trigonal Ga<sub>2</sub>In<sub>2</sub>Au<sub>4</sub>Ca<sub>3</sub> (P-3m1, no. 164)
functional: r²SCAN
absorption cross section per unit volume of a small sphere in water from 400 to 700 nm: 17 μm²/μm³
absorption cross section per unit volume of a small sphere in water from 700 to 1350 nm: 6.2 μm²/μm³

orthorhombic Ga<sub>4</sub>Zn<sub>4</sub>Ca<sub>3</sub> (Immm, no. 71)
functional: r²SCAN
absorption cross section per unit volume of a small sphere in water from 400 to 700 nm: 24 μm²/μm³
absorption cross section per unit volume of a small sphere in water from 700 to 1350 nm: 5.4 μm²/μm³

orthorhombic Ni<sub>5</sub>CaP<sub>2</sub> (Immm, no. 71)
functional: r²SCAN
absorption cross section per unit volume of a small sphere in water from 400 to 700 nm: 23 μm²/μm³
absorption cross section per unit volume of a small sphere in water from 700 to 1350 nm: 6.3 μm²/μm³

orthorhombic Cu<sub>4</sub>Ni<sub>3</sub>Y<sub>2</sub> (Fmmm, no. 69)
functional: r²SCAN
absorption cross section per unit volume of a small sphere in water from 400 to 700 nm: 18 μm²/μm³
absorption cross section per unit volume of a small sphere in water from 700 to 1350 nm: 4.5 μm²/μm³